r2SCAN+rVV10 predicts that the reaction C4H12NSi* → CH3* + C3H9NSi* at a full inhibitor layer of bis(dimethylamino)dimethylsilane (bound by SiMe2(NMe2)2 → SiC4H12N* + C2H6N*; 1.3 per nm²) on bare cubic TaN(100), distorted (1.54 nm² cell) (remark: a structure isn't fully relaxed; the ideal slab's distortion is peculiar to this cell) has a q_Bader of the reacting Si atom at the transition state of 2.44 e, a q_Bader of the reacting C atom at the transition state of -0.49 e and a q_Bader of the reacting N atom at the transition state of -1.45 e.
r2SCAN+rVV10 gives bis(cyclopentadienyl)nickel adsorbed on a full inhibitor layer of (dimethylamino)trimethylsilane (bound by SiMe3(NMe2) + H* → SiC3H9* + C2H7N; 2.8 per nm²) on amorphous SiO2 with 4.1 OH per nm² (1.45 nm² cell) (remark: not checked against measurements; one patch of a glass that a learned potential made; the slab has a lower form) a molecular adsorption energy (negative if bound) of -0.55 eV.